First-principles data

compound; space group; theory; line resistivity at 8 nm linewidth and 300 K (square cross-section, r2SCAN) [μΩ·cm]
BeNi₃Si₄; R3̄m; r2SCAN; 25.4
SrCo2Ga3Al6; P6/mmm; r2SCAN; 26.7
AcB₄; P4/mbm; r2SCAN; 41.1
ZrRhIn; P-62m; r2SCAN; 94.7
Hf2Si3; Pmmn; r2SCAN; 33.5
Mo₃V₂H; I4̄m2; r2SCAN; 22.2
In₇GeO₁₂; R3̄; r2SCAN; 72.9
Ga₂Sc; Imma; r2SCAN; 29.1
AuIrLuDy; F4̄3m; r2SCAN; 21.3
Ga₂InNi₃; P6/mmm; r2SCAN; 7.7
Ti₅Si₃C; P6₃/mcm; r2SCAN; 44.9
ZrN; P63/mmc; r2SCAN; 13.0
ZnBeNi₂; P4/mmm; r2SCAN; 10.9
Cu₂DyGe₂; I4/mmm; r2SCAN; 36.2
Sc2PbN; P63/mmc; r2SCAN; 26.6
AuPt₂SrB; P4mm; r2SCAN; 41.1
Be₃NiCo; I4mm; r2SCAN; 23.3
DyRhGa5; P4/mmm; r2SCAN; 27.9
Al₂PmGe₂; P3̄m1; r2SCAN; 24.8
HfTi4B4C3; P-3m1; r2SCAN; 38.0
Sc₂H₂S; P3̄m1; r2SCAN; 32.6
SmPd4Ag5; P4/mmm; r2SCAN; 18.8
Ag₄Pd₅Sm; Cmmm; r2SCAN; 20.8